DFT results

[PBE] disilicon dinitride oxide (space group Pbca, No. 61): bulk modulus = 167 GPa
[r²SCAN] CsNaSe (space group P4/nmm, No. 129): bulk modulus = 20 GPa